Computed values

Zn substituting for Ag in chalcopyrite AgInS2 [I-42d] (1 in 8) was studied in PBE+D3(BJ) (remark: doubtful: it includes the strain energy of another functional's geometry), where its substitution energy equals -0.24 eV.
A Hg-for-Li substitution (Hg_{Li}) in LiH (lithium hydride) [#225] (site fraction 1/27) was studied in PBE0, where its calculated largest gap near EF equals 2.047 eV, its calculated E_gap (HOMO-LUMO) equals 1.006 eV, its total spin magnetic moment of the cell equals 1 μB and its maximum spin magnetic moment on a single atom equals 0.115 μB.
AlInSb₂ [#115] was studied in DFT-LDA, where its volume per atom equals 30.8 Å³ per atom.
Within GGA-PBEsol, Ca₁₂Si₃GeO₄ [#25] is found to have a volume per atom of 20.4 Å³ per atom.
A neutral Zn vacancy in Mg5Zn2O7 [P-1] (28-atom cell, from the pure elements) was studied in GGA-PBE, where its E_f equals 4.62 eV.
Within GGA-PBEsol, the (100) surface of Sr2HfTiO6 [I4/m] (11.2 Å film) is found to have an IP of 6.25 eV.
AlGaMgO₄ [#160] was studied in r2SCAN+rVV10, where its calculated largest gap near EF equals 3.346 eV and its calculated E_gap (HOMO-LUMO) equals 3.346 eV.
As measured, bulk WB (I41/amd) has a band gap of 0 eV (a metal, no gap). Within r²SCAN, the (110) face of alpha-tungsten monoboride (6.6-Å-thick slab) is found to have a calculated E_gap of 0.00 eV.
A sheet of MoReSe4 [Pmma] (1 layer) was studied in DFT-LDA, where its DOS near EF (about ±0.2 eV) equals 0.429 states/eV per atom.
Within PBE+D3(BJ), a 2D sheet of Sr₂CuO₂I₂ [#139] (1 monolayer) is found to have a cleavage energy Ecl of 0.32 J/m².
Within HSE06@PBE, the (010) face of Li₃Ga₂AlO₆ [#12] (13.0-Å-thick slab) is found to have an IP of 7.07 eV.
Ge₂BiSb₃Te₈ [#8] was studied in PET-OMat-S (machine-learned potential), where its ΔHf equals -0.06 eV/atom.
Within GGA-PBE, the (100) face of PbFCl-type BaFI (9.2-Å-thick slab) is found to have a surface energy of 0.35 J/m².
Within PET-MAD-S 1.6 (machine-learned potential), ZnSiN2 [P3m1] is found to have a bulk modulus B of 184 GPa.
Experiment gives bulk CuGaSe2 (I-42d) a band gap of 1.6 eV. The (110) face of chalcopyrite copper gallium diselenide [#122] (4.0-Å-thick slab) was studied in HSE, where its calculated E_gap equals 2.85 eV.
A neutral vacant Al site (Vac_{Al}) (6-fold site) in Mg₃Al₂O₆ [#160] (cell size N_atoms = 44) was studied in HSE, where its calculated largest gap near EF equals 3.287 eV, its calculated E_gap (HOMO-LUMO) equals 0.000 eV, its total spin magnetic moment of the cell equals 3 μB and its maximum spin magnetic moment on a single atom equals 0.457 μB.
A neutral vacant Al site (Vac_{Al}) in CoNiAl₂ [#123] (32-atom cell, μi = μi(pure element)) was studied in GGA-PBE, where its E_f equals 2.79 eV.
RuCoPtNi [#99] was studied in MACE-MPA-0 (machine-learned potential), where its single-crystal elastic constant C44 equals 129.8 GPa, its Poisson's ratio (Voigt–Reuss–Hill average) equals 0.289, its polycrystalline P-wave velocity equals 5.242 km s⁻¹, its speed of sound (shear waves, polycrystal) equals 2.856 km s⁻¹ and its Debye temperature ΘD from the average sound velocity equals 404.2 K.
Within GGA-PBE, the (112̄0) face of Pb₃S₂Se [#164] (8.4-Å-thick slab) (remark: doubtful: it includes the strain energy of another functional's geometry) is found to have a surface energy of 0.26 J/m².
Within PET-OMAD-S (machine-learned potential), a neutral vacant C site (Vac_{C}) (next to 6 Hf) in HfTaC₂ [#166] (32-atom cell, μi = μi(pure element)) is found to have an E_f of 1.75 eV.
Within DFT-LDA, a 2D sheet of MoTe₂ (molybdenum ditelluride) is found to have an IP of 5.15 eV.
The (112̄0) face of In₃Ga₂As₅ [#8] (4.2-Å-thick slab) was studied in GGA-PBEsol, where its IP equals 5.18 eV.
Within GGA-PBEsol, Ti₂GeSi₃ [#5] is found to have a volume per atom of 14.2 Å³ per atom.
Within TPSS, a sheet of Bi2InSbS6 [Cm] (2 layers) (remark: doubtful) is found to have an IP of 6.26 eV.
Within GGA-PBEsol, the (100) surface of rutile GeO2 [P42/mnm] (6.6 Å film) is found to have an IP of 8.48 eV.
A 2D sheet of ZrTe₂ (zirconium ditelluride) [#164] (2L) was studied in PBE+rVV10L, where its work function Φ equals 4.92 eV.
Within GGA-PBEsol, a neutral vacant P site (Vac_{P}) (site 3 of 4) in Ga₅AlP₄As₂ [#156] (cell size N_atoms = 36) is found to have a calculated E_gap (HOMO-LUMO) of 0.000 eV.
Within GGA-PBE, a neutral vacant Ti site (Vac_{Ti}) in TiSiC₂ [#160] (cell size N_atoms = 28) is found to have an average outward relaxation of the first-neighbor shell around the defect of 0.076 Å and a max. displacement of host atoms of 0.211 Å.
The (101̄0) face of 2H-silicon carbide [#186] (8.0-Å-thick slab passivated with hydrogen) was studied in GGA-PBEsol, where its conduction band minimum below the vacuum level equals 2.16 eV.
A 2D sheet of NbMoSe₄ [#8] (2L) was studied in r2SCAN+D3(BJ), where its work function Φ equals 5.70 eV.
Within HSE06@PBE, a sheet of MoSeTe [P-3m1] (2 layers) is found to have a calculated E_gap of 1.49 eV.
Within GGA-PBE, TiGeSi [Fdd2] is found to have a DOS near EF (about ±0.2 eV) of 0.363 states/eV per atom.